Simulation summary

Crystal & Symmetry & Case & Functional & Remark & ΔE_sub [eV] \\
\hline
D022 VAl₃ & I4/mmm, No. 139 & Cd atom occupying a vanadium lattice site (Cd_V), 1 in every 9 substituted & N12 & doubtful: it includes the strain energy of another functional's geometry & 3.09 \\
Zr₅Ge₃ & Fmmm, No. 69 & Ga atom occupying a Ge lattice site (Ga_Ge) (9-fold site), 1 in every 12 substituted & r2SCAN & - & 0.65 \\
LaPt₄Pd & P6̄m2, No. 187 & In atom occupying a Pd lattice site (In_Pd), 1 in every 6 substituted & HSE06 & - & -0.25 \\
Pd₂B & Pnnm, No. 58 & Zn atom occupying a Pd lattice site (Zn_Pd), 1 in every 16 substituted & r²SCAN+SOC & doubtful: it includes the strain energy of another functional's geometry & 1.11 \\
NaCl-type GaTe & - & B atom occupying a Te lattice site (B_Te), 1 in every 16 substituted & PET-OMat-S (machine-learned potential) & - & 2.44 \\
ZnNi₂Se₄ & I4₁/amd, No. 141 & In atom occupying a Zn lattice site (In_Zn), 1 in every 4 substituted & PBEsol & - & 0.32 \\
MgTi2Ir2Co2Al & P-4m2 & Cd substituting for Al, 1 in 4 & PET-OMat-S (machine-learned potential) & - & 2.34 \\
D019 Fe₃Ge & - & Pb atom occupying a Ge lattice site (Pb_Ge), 1 in every 6 substituted & HSE06 & doubtful: the cells may differ in a second way, such as a distortion that only some of them made, so their differences needn't come from the stated change & 1.57 \\
CaMgScIn & F4̄3m, No. 216 & Cd atom occupying a Mg lattice site (Cd_Mg), 1 in every 8 substituted & r2SCAN & - & -0.55 \\
NiAs-type AlP & - & As atom occupying an Al lattice site (As_Al), 1 in every 18 substituted & PBEsol & - & 1.47 \\
ZrTi₂N₄ & Cmcm, No. 63 & Ta atom occupying a Ti lattice site (Ta_Ti), 1 in every 12 substituted & HSE06 & - & -0.02 \\
La3Zn8In3 & C2/m & Mg substituting for In (8-fold site), 1 in 6 & BEEF-vdW & doubtful: it includes the strain energy of another functional's geometry & 0.08 \\
ZrWMo₂S₈ & P3m1, No. 156 & In atom occupying a Mo lattice site (In_Mo) (site 2 of 2), 1 in every 8 substituted & r2SCAN & doubtful: it includes the strain energy of another functional's geometry & 4.64 \\
BaLaAgS₃ & Cmcm, No. 63 & Sb atom occupying a S lattice site (Sb_S) (5-fold site), 1 in every 18 substituted & optB88-vdW & doubtful: it includes the strain energy of another functional's geometry & 3.26 \\
MgAu₃Cu & C2/c, No. 15 & Pb atom occupying a Mg lattice site (Pb_Mg), 1 in every 6 substituted & PET-OMAD-S (machine-learned potential) & - & 1.95 \\
Ge₂As₂Te₅ & P3̄m1, No. 164 & Be atom occupying an As lattice site (Be_As), 1 in every 8 substituted & LDA & doubtful: it includes the strain energy of another functional's geometry & 0.05 \\
tetragonal SrTiO3 & I4/mcm & Ce substituting for Sr, 1 in 8 & SevenNet-l3i5 (machine-learned potential) & - & -0.55 \\
K₂P₃ & Fddd, No. 70 & Sr atom occupying a K lattice site (Sr_K) (8-fold site), 1 in every 16 substituted & WC & doubtful: it includes the strain energy of another functional's geometry & -0.40 \\
TaPtSSe₃ & P3m1, No. 156 & Cl atom occupying a Se lattice site (Cl_Se) (site 3 of 3), 1 in every 12 substituted & HSE06+D3(BJ) & - & 0.58 \\
Zn₇S₄Te₃ & R3m, No. 160 & Sb atom occupying a Te lattice site (Sb_Te) (site 1 of 3), 1 in every 9 substituted & r2SCAN & - & 1.39 \\
Zn₂Sn₂As₃Sb & C2, No. 5 & Cd atom occupying a Zn lattice site (Cd_Zn), 1 in every 8 substituted & PET-OMat-S+D3(BJ) (machine-learned potential) & - & 0.33 \\
Be₂SnGeP₄ & I4̄, No. 82 & Si atom occupying a Ge lattice site (Si_Ge), 1 in every 4 substituted & SCAN & doubtful: it includes the strain energy of another functional's geometry & -0.45 \\
Au₁₂CuIn₃ & P4/mmm, No. 123 & Sn atom occupying an In lattice site (Sn_In) (site 1 of 2), 1 in every 6 substituted & r²SCAN+SOC & doubtful: it includes the strain energy of another functional's geometry & 0.70 \\
NbAu₂ & P6/mmm, No. 191 & Co atom occupying an Au lattice site (Co_Au), 1 in every 18 substituted & vdW-DF2 & doubtful: it includes the strain energy of another functional's geometry & 0.06 \\
Mg3Pt3Al2 & P63/mcm & Pb substituting for Mg, 1 in 12 & PET-OMat-S (machine-learned potential) & - & 1.19 \\
Ga₈Te₄SeS₃ & Pm, No. 6 & P atom occupying a Te lattice site (P_Te) (site 4 of 4), 1 in every 8 substituted & HSE06+D3(BJ) & doubtful: it includes the strain energy of another functional's geometry & 1.24 \\
fergusonite-type YVO₄ & - & Ta atom occupying an Y lattice site (Ta_Y), 1 in every 4 substituted & r2SCAN & - & 3.73 \\
Ca₂RhNiGe₂ & P4̄m2, No. 115 & Pt atom occupying a Rh lattice site (Pt_Rh), 1 in every 4 substituted & PBEsol & - & -0.12 \\
In₆P₃AsSb₂ & Pm, No. 6 & N atom occupying a P lattice site (N_P) (site 2 of 3), 1 in every 6 substituted & SOGGA & - & 1.52 \\
Sr₂Zn₂GeSn & P6̄m2, No. 187 & Si atom occupying a Ge lattice site (Si_Ge), 1 in every 4 substituted & PET-OMat-S (machine-learned potential) & - & 0.35 \\
MnFeGa₁₂ & Amm2, No. 38 & Zn atom occupying a Ga lattice site (Zn_Ga) (next to 1 Fe and 10 Ga), 1 in every 24 substituted & OFR2 & doubtful: it includes the strain energy of another functional's geometry & -0.38 \\
chalcopyrite MgSnSb₂ & - & Cu atom occupying a Mg lattice site (Cu_Mg), 1 in every 10 substituted & OFR2 & doubtful: it includes the strain energy of another functional's geometry & 1.22 \\